First-principles data

With DFT (PBEsol), we obtain for Hf<sub>4</sub>C<sub>3</sub>O (space group Pm-3m, cubic) a shear modulus μ of 189 GPa and a Young's modulus of elasticity of 453 GPa.
With DFT (r2SCAN), we obtain for Al<sub>3</sub>Au<sub>2</sub>AgO<sub>6</sub> (space group Cmcm, orthorhombic) a shear modulus μ of 76 GPa and a Young's modulus of elasticity of 200 GPa.
Calculations on Mg2InN (space group P63/mmc) with r2SCAN+rVV10 yield a shear modulus μ of 24 GPa and a Young's modulus of elasticity of 64 GPa.
Calculations on Ba<sub>4</sub>Ti<sub>2</sub>O<sub>9</sub> (space group Pmma, orthorhombic) with r2SCAN+rVV10 yield a shear modulus μ of 53 GPa and a Young's modulus of elasticity of 135 GPa.
With DFT (r2SCAN), we obtain for BaRu2P2 (space group I4/mmm) a shear modulus μ of 52 GPa and a Young's modulus of elasticity of 134 GPa.
Calculations on ZrCuSi (space group Pnma) with DFT (r2SCAN) yield a shear modulus μ of 92 GPa and a Young's modulus of elasticity of 230 GPa.
With DFT (r2SCAN), we obtain for Cu<sub>2</sub>YLaO<sub>2</sub>Se<sub>2</sub> (space group P4mm, tetragonal) a shear modulus μ of 32 GPa and a Young's modulus of elasticity of 87 GPa.
With DFT (r2SCAN), we obtain for BiAuCa<sub>2</sub> (space group Fm-3m, cubic) a shear modulus μ of 26 GPa and a Young's modulus of elasticity of 66 GPa.
With DFT (r2SCAN), we obtain for SiTeO<sub>4</sub> (space group P2<sub>1</sub>/m, monoclinic) a shear modulus μ of 29 GPa and a Young's modulus of elasticity of 70 GPa.
With DFT (r2SCAN), we obtain for Fe<sub>4</sub>GeBAs (space group P4/mbm, tetragonal) a shear modulus μ of 67 GPa and a Young's modulus of elasticity of 168 GPa.
With DFT (r2SCAN), we obtain for Ga<sub>7</sub>InMg<sub>4</sub>Te<sub>16</sub> (space group P1, triclinic) a shear modulus μ of 17 GPa and a Young's modulus of elasticity of 42 GPa.
With DFT (r2SCAN), we obtain for Mo<sub>3</sub>W<sub>10</sub>TaAs (space group P3m1, trigonal) a shear modulus μ of 121 GPa and a Young's modulus of elasticity of 318 GPa.